First-principles data

hcp Re (11-22)[1-100] symmetric tilt boundary; r2SCAN meta-GGA; closest Re-Re approach 2.57 angstrom